{"compound": "monoclinic Bi2Cs3CuS5", "space_group": "P2/c", "method": "r²SCANh", "calculated band gap [eV]": 1.68}
{"compound": "hexagonal HfNSc2", "space_group": "P63/mmc", "method": "r2SCAN", "energy above the lowest-energy combination of other phases [meV atom⁻¹]": 43, "E_coh [eV per atom]": 5.86, "DOS at the Fermi level [per eV per atom]": 0.55}
{"compound": "orthorhombic CuGa3O5", "space_group": "Pnma", "method": "r2SCAN", "calculated band gap [eV]": 0.59}
{"compound": "monoclinic BCoMnO5", "space_group": "P21/c", "method": "r²SCAN+U", "largest atomic magnetic moment [Bohr magnetons]": 2.54, "volume magnetization μ0M [T]": 0.00, "energy change from FM to the most stable non-FM ordering [meV per magnetic atom]": -7}